First-principles data

We ran DFT (r2SCAN) on H at the Σ9 (221)[1-10] symmetric tilt grain boundary in fcc Rh (interstitial, 2.31 solute atoms per nm²) and found that its d_min(H-Rh) is 1.86 Å, its Bader charge of the H solute is -0.09 e and its GB expansion along the plane normal, referenced to the clean GB is 0.04 Å.

We ran ωB97M-V/SMD//B3LYP-D4 with no outer waters on [Ga(HCO3)(OH)(H2O)4]⁺ in aqueous solution (octahedral, singlet, ligand bound by 1 O, protonated at O; ligand, in any protonation state: carbonate) and found that its IAO-derived charge on the gallium atom is 1.34 e, its intrinsic atomic orbital charge on the carbonate ligand is -0.59 e, its average IAO charge per water ligand is 0.20 e, its partial charge on the hydroxide ligand from intrinsic atomic orbital analysis is -0.56 e and its most positive IAO partial charge among the hydrogen atoms is 0.448 e.

We ran optB88-vdW//r2SCAN+rVV10 on the reaction [C6H5N]H* + MoO2Cl2 → [C6H5N]MoO2Cl* + HCl at a full inhibitor layer of aniline (bound by aniline + OH* → C6H6N* + H2O; 2.3 per nm²), less one molecule per cell, on hydroxylated monoclinic ZrO2 (-111) surface with a bridging OH density of 4.5 nm⁻² (1.33 nm² supercell) (remark: not checked against measurements) and found that its ΔEr for non-interacting reactants going to non-interacting products is -1.61 eV.

We ran r2SCAN+rVV10 on the RhAl/Al0.67Sc0.33N/RhAl stack in short circuit ((0001)-oriented wurtzite film, Rh-terminated (001) electrodes) (8 cation planes thick, ordered alloy with zigzag chains of the rarer cation, CsCl-type RhAl strained to fit the film, abrupt single-domain model, at the interface that the polarization points away from) (remark: not checked against measurements; the electrode is strained by up to 5.3%) and found that its areal number density of film N to electrode Rh contacts is 12.1 per nm², its length of the shortest contact between nitrogen in the film and rhodium in the electrode is 2.03 Å, its average length of interfacial contacts between N atoms of the film and Rh atoms of the electrode is 2.16 Å, its areal number density of film Sc to electrode Rh contacts is 13.3 per nm², its length of the shortest contact between scandium in the film and rhodium in the electrode is 2.69 Å and its average length of interfacial contacts between Sc atoms of the film and Rh atoms of the electrode is 3.18 Å.